Compound  Space group  Case  Functional  Remark  m_e* [m_e]  measured
Ge3Si3N8  R3, No. 146  +1.6% biaxial strain in the (0001) plane, other dimensions held  DFT (LDA)  -  0.37  -
germanium monoselenide  Fm-3m, No. 225  on the lattice of SnSe  DFT-PBEsol  doubtful: the gap is so narrow that the bands may be inverted  0.12  -
Ge7Si5  R3, No. 146  -  DFT-r2SCAN  -  0.28  -
silicon carbide  P-6m2, No. 187  -1% uniaxial strain along [1-100]  DFT-PBEsol  -  0.40  unstrained SiC (phase not stated): electron mass 0.6 m_e (mean value)
CdMg4Se5  R3m, No. 160  -  DFT-r2SCAN  -  0.20  -
cubic double perovskite WCdSr2O6  Fm-3m, No. 225  at 2 GPa  GLLB-SC  -  3.40  -
AlB3N4  C2/m, No. 12  -0.5% biaxial strain in the (001) plane  rVV10  doubtful: the cell may not be fully relaxed  0.81  -
Nb2O5  Pbam  -0.75% biaxial strain in the (010) plane  DFT-PBE  doubtful  1.03  unstrained Nb2O5 (phase not stated): electron mass 3 m_e (density-of-states)
TiZrBa2O6  Fm-3m, No. 225  -  LAK  -  0.72  -
zirconium orthosilicate  P2, No. 3  -  DFT-PBE  -  1.91  -
Zr2SrBaO6  P4/mmm, No. 123  at 8 GPa  DFT-PBE  -  0.49  -
In4TeSe2S  R3m  -0.75% biaxial strain in the (0001) plane  PBE+D3(BJ)  -  0.07  -
Zr3HfO8  Amm2, No. 38  +1.5% uniaxial strain along [100]  DFT-PBE  -  0.83  -
CdPbSe2  Cm, No. 8  -  MS2  -  0.21  -
ZnCdSSe  P3m1, No. 156  +2.4% uniaxial strain along [0001]  DFT-PBEsol  -  0.08  -
NbTaLi2O6  P4/mmm, No. 123  -  DFT-r2SCAN  doubtful  0.42  -